{"formula": "Ac₂NiCoO₆", "sg": "C2/m, No. 12", "xc": "r2SCAN+U", "atomic volume [Å³/atom]": 12}
{"formula": "HoOs2B2", "sg": "Fddd", "xc": "GGA-PBE", "formation enthalpy [eV/atom]": -0.5}
{"formula": "NaYb₄LuO₆", "sg": "C2/m, No. 12", "xc": "r²SCAN", "atomic volume [Å³/atom]": 13}
{"formula": "Cu₂ZnTcO₆", "sg": "P1, No. 1", "xc": "r²SCAN", "atomic volume [Å³/atom]": 11}
{"formula": "α-copper(II) orthovanadate", "sg": "P1̄, No. 2", "xc": "r²SCAN", "density [g/cm3]": 4.50, "lab value": "density 4.5 g/cm³ (mcbirneyite, calculated from X-ray cell)"}
{"formula": "FeBe2", "sg": "P-62m", "xc": "GGA-PBE", "rigidity modulus [GPa]": 109, "elastic modulus [GPa]": 272}
{"formula": "Ta₃C₂", "sg": "R3̄m, No. 166", "case": "without spin polarization", "xc": "r²SCAN", "density [g/cm3]": 14.81, "cohesion energy [eV/atom]": 8.53, "DOS at EF [per eV per atom]": 0.245}
{"formula": "potassium tetratitanate", "sg": "C2/m, No. 12", "xc": "r²SCAN", "formation enthalpy [eV/atom]": -3.1}